Calculated properties

W2S3Se in P3m1, -1% equibiaxial strain in (0001)
functional: PET-OMAD-S+D3(BJ) (machine-learned potential)
average volume per atom: 17 Å^3/atom